Calculated properties

[DFT (PBEsol)] clean, 2×1-reconstructed (001) face of silicon, band of the rock of PH2 bonded to Si (one mode per cell) at the reacting site after the step PH3(g) → PH2* + H* (at the two atoms of one dimer (bare Si and bare Si)), lateral cell size 2.4 nm² (remark: not checked against measurements; the product may have lower forms; rough, from few k-points): infrared intensity per cell, sum of the two in-plane polarizations = 52 km/mol